First-principles data

r²SCAN+D4 gives IrTeCl (space group P213) a magnetic moment of 0.00 μB per atom.
r2SCAN meta-GGA predicts that antiperovskite Ni3CdN has a magnetic moment of 0.00 μB per atom.
r2SCAN meta-GGA predicts that layered perovskite SRO214 (remark: the magnetic order is undecided) has a magnetic moment of 0.29 μB per atom.
r2SCAN meta-GGA predicts that monoclinic europium(II) thiosilicate (Eu2SiS4) (space group P21, monoclinic) has a magnetic moment of 2.00 μB per atom.